formula, space group, method, shear modulus (Hill average) [GPa], Young's modulus (Hill average) [GPa], highest zone-centre vibration of the computed cell [cm⁻¹], energy of mixing from CdAs2 and CdP2 in the I4122 structure [meV/atom], Poisson's ratio (Hill average), longitudinal speed of sound in a polycrystal [km/s]
monoclinic ordered CdAs0.25P1.75, P2, PET-OMAD-S (machine-learned potential), 26.50, 67.51, 443.7, 6.070, 0.274, 4.282